First-principles data

bare Rh(111), surface Rh atom (bonded to 9 Rh, and to Cl of the adsorbate; level with the adsorbate-free surface's top heavy atom; one of 6 alike) beside the adsorbed product of the step TiCl3* → TiCl2* + Cl* (earlier: TiCl4 dissociates at its bond to Cl), coverage 1.01 per nm² by r2SCAN+rVV10 (remark: the product may have lower forms) → Rh-Rh bond length (min) 2.62 angstrom, Rh-Rh bond length (max) 2.73 angstrom, Rh–Cl bond length to the adsorbate 2.44 angstrom